DFT results

C16H28CoN10O10 (space group P-1, No. 2) | r2SCAN+rVV10 shifted to the HSE06 gap | refractive index at 589 nm (at 20° from a): 1.53 | refractive index at 589 nm (at 47° from b): 1.62 | refractive index at 589 nm (at 44° from b): 1.65
Mg2Rh4GaSn (space group P4/mmm, No. 123) | r2SCAN meta-GGA | energy of formation: -0.71 eV/atom
Ba2RhCu (space group P63/mmc, No. 194) | r2SCAN+rVV10 | plasma frequency: 2.05 eV | rms Fermi velocity: 4.20 ×10⁵ m/s | resistivity times mean free path: 51.5 ×10⁻¹⁶ Ω m² | lowest plasma frequency: 1.79 eV | highest plasma frequency: 2.49 eV | resistivity times mean free path along best axis: 36.3 ×10⁻¹⁶ Ω m²
La8Cu3O16 (space group P-1, No. 2) | r2SCAN meta-GGA | mean electron mass: 5.20 m_e
Sc5IrAl4 (space group P4/mmm, No. 123) | r2SCAN meta-GGA | interband ε2 (3 eV): 14 | interband ε2 (5 eV): 7.9
LaPdPtGa2 (space group P4/nmm, No. 129) | r2SCAN meta-GGA | unscreened plasma energy of free electrons: 4.37 eV | least unscreened plasma energy over polarisations: 2.58 eV | lowest plasmon: 13.28 eV | plasmonic quality −ε1/ε2 at 633 nm: 0.56 | sunlight absorbed by an opaque piece: 37 % | daylight through a 10 nm film: 36 %
C10H10N5O6V (space group P-1, No. 2) | r2SCAN+rVV10 | mean Bader basin volume (V): 6.8 Å³ | mean Bader basin volume (C): 8.6 Å³ | mean Bader basin volume (O): 17.0 Å³ | mean Bader basin volume (N): 14.8 Å³ | mean Bader basin volume (H): 4.5 Å³
MgZn2F6 (space group P42/mnm) | r2SCAN meta-GGA | mean electron mass: 0.50 m_e
NaSe2 (space group I-42d) | HSE06 hybrid DFT | theoretical band gap: 2.08 eV
MnIrPdAl (space group I-4m2, No. 119) | r2SCAN meta-GGA | permittivity at 633 nm (ε1): -0.87 | permittivity at 633 nm (ε2): 30
Ta4NbMn5 (space group P4/mmm, No. 123) | r2SCAN meta-GGA | mean interband ε2 from 800 to 2500 nm: 11
Fe2Mo3O8 (space group Cmc21, No. 36) | r2SCAN+U shifted to the HSE06 gap | theoretical onset above band gap: 0.04 eV | onset of direct absorption at 10 per μm: 2.93 eV | direct absorption at 589 nm: 3.9 per μm | efficiency of an ideal solar cell 0.5 μm thick by direct absorption: 21.1 %